Calculated properties

SiH2I2 adsorbed on Si(100)-(2×1) with one NH2 and one H per dimer, all NH2 on the same side of the row, coverage 0.85 per nm², reacted: split into SiH2I (on N) and I (unbound), 1 I-Si bond opened by rev-vdW-DF2//r2SCAN+rVV10 (remark: not checked against measurements; other products may be lower) -> reactive adsorption energy E_ads vs. gas-phase adsorbate (more negative = stronger binding) -0.68 eV
ruthenium(0001) carrying a quarter monolayer of oxygen in hcp hollows, (2×2), band of the bend of CH bonded to two C and Ru (mixed with the C-C stretch of CH bonded to two C and Ru; the highest in wavenumber of 7 such; 2 modes per cell) at the reacting site after the step RuCp2 → Ru(C5H5)* + C5H5*, cell area 1.0 nm² by r2SCAN+rVV10 (remark: not checked against measurements; the product may have lower forms) -> IR intensity per cell with the field normal to the surface 0.1 km/mol
AlN(10-10), with one NH2 on each top Al and one H on each top N, band of the N-H stretch of weakly hydrogen-bonded NH bonded to Al and Hf (one mode per cell) at the reacting site before the step N-H* + N-Hf(NH2)3* → (N)2Hf(NH2)2* + NH3 (earlier: HfCl4 binds at N-H and loses Cl as HCl, then NH3 replaces the grafted group's Cl with NH2, releasing HCl (three times)), 0.9 nm² cell by r2SCAN+rVV10 -> average length of the stretching bonds 1.020 Å, Cartesian spring constant between the bonded atoms along the internuclear axis 39.4 eV/Å², H···N H-bond distance 2.27 Å
amorphous GaZnO_x (Ga/Zn = 1/5), Zn atom (neighbours O at 1.89 and 1.95 Å; nearest metal Zn at 2.65 Å; 2.07 Å from the defect) with the most spin in its sphere at an O vacancy holding one H (charge 0; as H on metal; the missing O was bonded to 4 Zn; nearest metals Zn at 1.9 Å, Zn at 2.0 Å, Zn at 2.1 Å, Zn at 2.4 Å and Zn at 3.6 Å) by LAK on r2SCAN geometries (remark: a learned potential made the glass; this form is never the stable one in HSE06) -> l = 0 component of the spin population in the atom's PAW augmentation sphere 0.099 electrons, p component of the local spin magnetization in the PAW sphere 0.069 electrons, d-orbital spin population in the atom's PAW sphere 0.006 electrons
C2H4(ads) → CH2CH(ads) + H(ads) on RuAl(110) with mixed Al/Ru termination by RPBE//rev-vdW-DF2 -> activation energy (Ea) relative to the adsorbed reactant state 0.31 eV, transition-state energy referenced to the vapour-phase reactant -0.33 eV
Si2H6* → SiH3SiH2* + H* on the Si-terminated NbSi2(10-12) surface with 7.8 CH3/nm² preadsorbed, surface cell area 1.53 nm² by r2SCAN+rVV10//rev-vdW-DF2 (remark: the same calculation in rev-vdW-DF2 missed its lab check on clean surfaces' barriers; the surface itself rearranges; the layer rearranges into a higher form than its reference, and a lower one may exist; may include a further rebuilding of the surface; any barrier to entering the layer is left out; only an estimate, as no saddle converged) -> transition-state energy referenced to the vapour-phase reactant -0.20 eV
cleavage of Si3H8* into SiH3SiHSiH3* + H* on a tetragonal WSi2(112) slab terminated by Si and pre-covered by 4.0 N(CH3)2 per nm², surface cell area 1.24 nm² by rev-vdW-DF2 (remark: this method missed its lab check on clean surfaces' barriers; it binds differently on the clean surface) -> difference in gas-referenced transition-state energy between the covered and clean surfaces (covered − clean) 0.93 eV
diffusion of the interstitial Cu along the Σ5 (210)[001] symmetric tilt grain boundary in rock-salt TiN by DFT-PBEsol (remark: not checked against measurements) -> defect segregation energy with respect to bulk TiN (negative = bound) -6.98 eV
reaction Cu(cyclo[CH2CH2CHCHCH2CHCHCH])* → Cu* + cyclo[CH2CH2CHCHCH2CHCHCH]* on Al/Cu-terminated η2-CuAl(001) (axes b < c < a) by harmonic transition-state theory on rev-vdW-DF2 (remark: this method missed its lab check on barriers; the saddle has no imaginary mode on a rigid slab) -> 200 °C forward rate constant, log10(k/s⁻¹) 9.1, 300 °C forward rate constant, log10(k/s⁻¹) 9.5, 400 °C forward rate constant, log10(k/s⁻¹) 9.7, log10 of the reverse rate constant in s⁻¹ at 300 °C, per site at unit coverages 9.7
an extra Fe atom in organosilicate glass (SiCOH) with two methyl groups to three Si, mean over cells' lowest sites by PBEsol on r2SCAN geometries (remark: not checked against measurements; the glass is a bond-switching model) -> (0/−) thermodynamic transition level above the valence band edge 4.59 eV
gaseous As(SMe)3, name: tris(methanethiolato)arsine by PBE0-D3(BJ)//ωB97X-D3(BJ) (remark: not checked against measurements) -> vertical ionization energy 8.20 eV, IP_ad 7.90 eV, AEA 0.45 eV, vertical detachment energy of the anion 1.63 eV
Rh monomer at a close-packed step on V(110) by r2SCAN+rVV10 (remark: this method missed its lab check on barriers; the adatom is metastable, as it's lower once it enters or rearranges the surface) -> barrier to adatom hopping along the ascending step edge, on the lower terrace side 0.490 eV, E_hop for descent over the step (from the upper edge) 1.608 eV, Eex for descent of the step (from the upper edge) 0.348 eV
In3AlAs4 [P-43m], Sc on In's site, an ordered alloy by r2SCAN+rVV10 -> nearest-neighbor Sc-As distance (charge state 0) 2.62 Å, Sc displacement from the ideal lattice site, charge state 0 0.01 Å
reaction Ir(acac)3(g) + 18 HCOOH(g) → Ir(s) + 33 CO(g) + 39/2 H2(g) + 9 H2O(g), acac: acetylacetonate by rev-vdW-DF2 (remark: this method missed its lab check, putting depositions too far uphill) -> electronic energy change of the reaction, ΔE 38.11 eV, Gibbs free energy of reaction at 200 °C and 1 bar partial pressure of each gas 3.18 eV, Gibbs free energy of reaction at 300 °C and 1 bar partial pressure of each gas -2.85 eV, Gibbs free energy of reaction at 400 °C and 1 bar partial pressure of each gas -8.89 eV
O vacancy with added H and OH near the interface of SiO2 on Si(001) (model 3), d_int = 1.8 Å (in a-SiO2, from interface #1) by DFT-r2SCAN (remark: one site in one model; its depth differs with its charge; this method missed its lab check) -> Si-H bond length, charge state 0 1.488 Å, harmonic Si-H stretching-mode wavenumber (q = 0) 2187 cm^-1, anharmonically corrected Si-H stretching frequency, q = 0 2120 cm^-1, harmonic Si-D stretch wavenumber at charge state 0 1574 cm^-1, anharmonic Si–D stretching-mode wavenumber (q = 0) 1539 cm^-1
hydroxylated (101) surface of α-cristobalite SiO2, 4.9 OH nm⁻², all single silanols, reaction O-SbBr2* + H2O → O-SbBr(OH)* + HBr (co-reactant's ligand exchange; following O-H* + SbBr3 → O-SbBr2* + HBr; the grafted Sb is bonded to one O of the surface), 1.63 nm² surface cell by ωB97M-V//r2SCAN+rVV10 (remark: r2SCAN+rVV10 missed its lab check on barriers; a barrierless path may exist; a lower path may exist) -> surface reaction barrier from the adsorbed reactant, E_act 1.04 eV, energy of the transition state above the separated reactants 0.37 eV, reverse activation barrier measured from the adsorbed final state 0.10 eV, max(Ej − Ei) over all states i and later states j of the reaction path, including the desorbed state 1.21 eV